{"compound": "Ni2Rh5Pt", "space_group": "I4/mmm, No. 139", "method": "r2SCAN", "volume-normalized absorption cross section of a small nanosphere in water (400–700 nm) [μm²/μm³]": 8.1, "volume-normalized absorption cross section of a small nanosphere in water (700–1350 nm) [μm²/μm³]": 1.9}
{"compound": "In2GaBi", "space_group": "P21/m, No. 11", "method": "r2SCAN+rVV10", "Ga 4p orbital occupancy per atom": 2.0, "gallium 4p band centre (filled states only, Fermi level at zero) [eV]": -3.85, "Bi 6s orbital occupancy per atom": 1.8, "bismuth 6s band centre (filled states only, Fermi level at zero) [eV]": -10.59, "Bi 6p orbital occupancy per atom": 3.0, "bismuth 6p band centre (filled states only, Fermi level at zero) [eV]": -2.78}
{"compound": "La2Ni4InAs3", "space_group": "P-4m2", "method": "r2SCAN", "⟨q_Bader⟩(La) [e]": 1.54, "⟨q_Bader⟩(Ni) [e]": -0.24, "⟨q_Bader⟩(In) [e]": 0.20, "⟨q_Bader⟩(As) [e]": -0.76}
{"compound": "CsWAsO6", "space_group": "Ima2, No. 46", "method": "HSE06", "theoretical Eg^dir [eV]": 4.05, "bandgap calculated with spin–orbit coupling (SOC) [eV]": 3.80, "theoretical smallest direct gap including spin–orbit coupling (SOC) [eV]": 4.00}